First-principles data

| Formula | Symmetry | System | Method | Remark | Result |
|---|---|---|---|---|---|
| formation of Ta(HBr)(NH2)Br3* from Ta(NH3)Br4* on the N-terminated (10-11) facet of ε-phase TaN | - | - | RPBE//rev-vdW-DF2 | this method puts whole depositions too far uphill | ΔE_rxn (species adsorbed separately) 1.17 eV |
| the reaction SiBrCl3* → SiCl3* + Br* on Si-terminated TaSi2(10-12) | - | - | r2SCAN+rVV10//rev-vdW-DF2 | the same calculation in rev-vdW-DF2 missed its lab check | forward barrier Ea,fwd, referenced to the adsorbed reactant 0.48 eV; saddle-point energy with respect to the gaseous reactant 0.03 eV |
| gas-phase reaction As(OEt)3 → As(OH)(OEt)2 + C2H4 | - | - | PBE0-D3(BJ) | not checked against measurements | reaction enthalpy at 298 K 65.3 kJ/mol; entropy of reaction, ΔS_rxn (T = 298 K, P = 1 bar) 164 J/(mol K) |
| aqueous oxidation of the Si-Si bond of Si(BH3⁻)(SiH3)(OH)-SiH3 (a cluster model of silicon with boron) by peracetic acid | - | oxidation in a single elementary step, 1 molar etchant, 3 more waters included explicitly | ωB97M-V/SMD//B3LYP-D4 | this method missed its lab check | Gibbs energy change ΔG for forming the prereaction complex from the separated reactants at 25 °C 15.1 kJ/mol; Gibbs energy of the transition state relative to the separated reactants (2 Si-O bonds form, Si-Si breaks, O-O breaks and 5 H transfers, 25 °C) 109.5 kJ/mol; ΔGPC relative to isolated reactants (T = 25 °C) -510.9 kJ/mol |
| amorphous SiO2 with 4.1×10¹⁴ OH/cm² | - | reaction C11H19O2* + H2 → Hthd + H* at a full inhibitor layer of 2,2,6,6-tetramethyl-3,5-heptanedione (enol) (bound by Hthd + OH* → C11H19O2* + H2O; 1.4 per nm²), simulation cell cross-section 1.45 nm² | HSE06-D3(BJ)//r2SCAN+rVV10 | r2SCAN+rVV10 missed its lab check on layers' densities and losses; one patch of a glass that a learned potential made; the reference surface relaxed to a lower form; the slab has a lower form | activation barrier from the adsorbed state 1.93 eV; transition-state energy referenced to the reactants at infinite separation 1.86 eV; energy change of reaction from isolated reactants to adsorbed products 0.51 eV; E(separated products) − E(separated reactants) 1.47 eV; ΔE_des (gaseous product) 0.96 eV |
| alpha-GeTe | R3m | Cl on Te's site | DD-RSH-CAM | this method missed its lab check | highest thermodynamically stable charge state 1 e; lowest charge state that is stable 0.00 e |
| isolated system of one neutral magnesium atom and one neutral iodine atom | - | collision: head-on, energy: CM frame, electronic state: lowest found | scalar-relativistic r2SCAN | not checked against measurements | classical turning point at 1000 eV 0.535 angstrom; classical turning point at 3000 eV 0.3588 angstrom |
| a-In-Ga-O (cation ratio In:Ga = 3:1) | - | In atom (bonded to 5 O at 2.08 to 2.20 Å), no defects, quench #3 | r²SCAN | such values missed their lab check, which had only other elements; a learned potential made the glass | QCC C_Q for In-115 -182 MHz; EFG tensor asymmetry 0.49 |
| polar Pca2₁ ZrO2 containing Fe on 12.5% of cation sites together with compensating O-site vacancies on 3.12% of O sites | - | 0 GPa, Zr28Fe4O62 quasirandom supercell, single configuration, single domain, 1-axis on the long axis, 3-axis on the polarization vector as defined from cubic fluorite | DFT-LDA | not checked against measurements; the gap is narrow, which makes responses unsure | e33 -1.86 C m⁻²; e31 -1.13 C m⁻²; e32 -2.33 C m⁻²; e15 -0.06 C m⁻²; e24 0.85 C m⁻² |
| perovskite YAlO3 | - | stress-free, space group Pnma | r2SCAN+rVV10 | not checked against measurements | mean bond distance around Y 2.368 angstrom; effective coordination number (ECoN) of Y 7.5; mean bond distance around Al 1.902 angstrom; effective coordination number (ECoN) of Al 6 |
| AlN(10-10) with NH2 on every surface Al and H on every surface N, one per atom | - | reaction N-H* + MoO2Cl2 → N-MoO2Cl* + HCl (first ligand exchange), periodic surface cell, 0.93 nm² | rev-vdW-DF2//r2SCAN+rVV10 | r2SCAN+rVV10 missed its lab check on barriers; a lower path may exist | activation energy from the adsorbed state 0.57 eV; apparent barrier referenced to separated reactants -0.79 eV; Ea,rev (from adsorbed products) 0.53 eV; ΔE‡_overall, largest rise from any state to a subsequent one, desorption step included 1.29 eV |
| amorphous HfO2 with 6.7 OH per nm², then modified (OH replaced by F: 0.8 per nm²) | - | recoil ejection of F from the surface, primary knock-on atom F in the topmost position, 1 F–Hf bond to the slab, directed along the normal toward vacuum, 1.19 nm² cell, 0 K | r2SCAN+rVV10 on r2SCAN geometries | not checked against measurements; a learned potential made the glass | unrelaxed removal energy of neutral F (all atoms fixed) 7.44 eV |